DFT results

## C at a subsurface interstitial site of Mo(110), energetically most favourable site up to 2.15 Å into the slab, at 1.8 C atoms per square nanometre
BEEF-vdW on rescaled rev-vdW-DF2 geometries results
remark: the same calculation in rev-vdW-DF2 missed its lab check on pure metals
energy change on absorbing C from CH4(g) and releasing 2 H2(g) (negative if energetically favourable): 1.82 eV
energy relative to the adsorbed state C*: 0.68 eV